DFT results

H loss from adsorbed HCOOH to give HCOO* and H* on Mo(110) after preadsorption of 2.3 C5H5 per nm², surface cell area 1.75 nm²
functional: harmonic transition-state theory on optB88-vdW//rev-vdW-DF2
remark: the same calculation in rev-vdW-DF2 missed its lab check on clean surfaces' barriers; any barrier to entering the layer is left out
log10 of the reaction probability per collision from the gas (300 °C, if the layer doesn't block it): 0.0